Calculations on As_S (next to 3 Nb) in trigonal TaNbS2Se2 in P3m1, no. 156 (dopant: As, 12.5%) with PBE+D3(BJ) yield a lattice constant a of 3.382 Å, a lattice constant c of 12.24 Å, a mean distance from the doped site to its 3 nearest neighbours of 2.554 Å and a change in volume per atom of 0.403 %. Calculations on a film, in (10-10) orientation, of MoC (slab thickness of about 10 Å) with GGA-PBE yield a lattice constant a of 2.911 Å, a lattice constant b of 5.707 Å, a mean distance to the nearest neighbour of 2.148 Å and a height between the outermost atoms of 8.689 Å. Calculations on In_Ge (site 5 of 5) in monoclinic GeC in Cm, no. 8 (1 in every 15 substituted) with r²SCAN yield a lattice constant a of 5.630 Å, a lattice constant b of 3.252 Å, a lattice constant c of 13.46 Å, a mean distance from the doped site to its 4 nearest neighbours of 2.171 Å and a change in volume per atom of 2.355 %. With r²SCAN, we obtain for cubic Mg4SnSiO8 in F-43m, no. 216 a lattice constant a of 8.345 Å, a density of 4.252 g/cm³, a mean distance to the nearest neighbour of 1.867 Å and a mean distance from Mg to its 6 nearest neighbours of 2.085 Å. With GGA-PBEsol, we obtain for chalcopyrite CuAlTe2 a lattice constant a of 6.003 Å and a lattice constant c of 11.93 Å. Measurements on it find a = 5.976, c = 11.8 Å (chalcopyrite, 298 K). With DFT-LDA, we obtain for S_Cl in orthorhombic CsCl in Cmmm, no. 65 (biaxial ε_∥ = -3% on (110), 6.25% S) a lattice constant a of 5.453 Å, a lattice constant b of 5.767 Å, a lattice constant c of 3.856 Å, a mean distance from the doped site to its 14 nearest neighbours of 3.638 Å and a change in volume per atom of 0.468 %. With GGA-PBE, we obtain for Nb in Im-3m a lattice constant a of 3.303 Å, a density of 8.565 g/cm³, a mean distance to the nearest neighbour of 2.860 Å and a shortest distance between two atoms of 2.860 Å. In experiments on Nb (Im-3m), a = 3.3 Å (293 K, X-ray diffraction) and the density is 8.57 g/cm³ (bc cubic, 293 K). Calculations on Cu with GGA-PBEsol yield a lattice constant a of 3.578 Å, a density of 9.217 g/cm³, a mean distance to the nearest neighbour of 2.530 Å and a mean distance from Cu to its 12 nearest neighbours of 2.530 Å. As measured, Cu (Fm-3m) has a = 3.61 Å (fcc, 298 K) and a density of 8.96 g/cm³ (cubic, 298 K). Calculations on rutile VO2 in P4_2/mnm, no. 136 with GGA-PBE yield a lattice constant a of 4.602 Å, a lattice constant c of 2.851 Å, a density of 4.563 g/cm³, a mean distance to the nearest neighbour of 1.930 Å and a shortest distance between two atoms of 1.930 Å. In the lab, VO2 (P42/mnm) shows a = 4.556, c = 2.86 Å (rutile, high-temperature form) and a density of 4.65 g/cm³ (tetragonal, theoretical density). Calculations on GaAlSb2 in P3m1 with GGA-PBEsol yield a lattice constant a of 4.329 Å, a lattice constant c of 7.118 Å, a density of 4.891 g/cm³, a mean distance to the nearest neighbour of 2.654 Å and a mean distance from Sb to its 4 nearest neighbours of 2.657 Å. With GGA-PBEsol, we obtain for hexagonal VSiC2 in P6_3mc, no. 186 a lattice constant a of 3.104 Å and a lattice constant c of 10.46 Å. Calculations on MgZnO2 in Pmmm with GGA-PBEsol yield a lattice constant a of 3.005 Å, a lattice constant b of 4.240 Å, a lattice constant c of 8.994 Å, a density of 5.290 g/cm³, a mean distance to the nearest neighbour of 2.107 Å and a mean distance from Mg to its 6 nearest neighbours of 2.110 Å.